First-principles data

(11-20) trigonal ordered CdS0.5Se0.5 surface (P3m1), d_slab = 6.3 Å
functional: GGA-PBEsol
calculated min. direct gap: 1.884 eV